{"formula": "amorphous Al2O3 between TaN(001) electrodes", "case": "Ta atom (bonded to 5 N at 2.15 to 2.30 Å and 1 Al at 2.71 Å; in the electrode's outer plane) in a stack", "xc": "r2SCAN ΔSCF", "remark": "atoms' shifts narrowly missed their lab check; one small model of the interface; the stack has a lower, rebuilt form", "Ta 4f chemical shift with respect to TaF₅ vapour (solid's binding energy from the Fermi level, vapour's from the vacuum level) [eV]": -12.03, "Ta 4f core-level shift relative to the mean binding energy inside the electrode [eV]": -0.26}